First-principles data

Y3Co2Te2 in P-3m1, No. 164 | r2SCAN+rVV10 | calculated energy gap 0.00 eV